Simulation summary

With rev-vdW-DF2, we obtain for Hf₂Te (space group P4/nmm) a total magnetic moment per atom of 0.0 μB per atom. Calculations on Sn₃WO₆ (space group R3̄m) with r²SCAN yield an elastic shear modulus of 12 GPa and an elastic modulus of 30 GPa. Calculations on the (111) surface of orthorhombic dimolybdenum carbide with r²SCAN yield a specific surface energy of 2.7 J/m². With r2SCAN+rVV10, we obtain for Ba₂Mg₂Sb₂Te (space group R3̄m) a total magnetic moment per atom of 0.0 μB per atom.